{"compound": "Si1 Ta2", "space_group": "I4/mcm", "system": "stoichiometric composition", "method": "PBEsol + transition-state theory with r2SCAN vibrations", "remark": "the same calculation in r2SCAN missed its lab check on diffusion in compounds; a lower path may exist", "Ea(Ta, ∥ c, 300 °C) for net transport, non-tracer [eV]": 5.83, "log10 D_Ta (cm²/s) at 100 °C, ∥ c, net transport, not tracer": -79.3, "log10 D_Ta (cm²/s) at 300 °C, ∥ c, net transport, not tracer": -51.9, "log10 D_Ta (cm²/s) at 400 °C, ∥ c, net transport, not tracer": -44.3}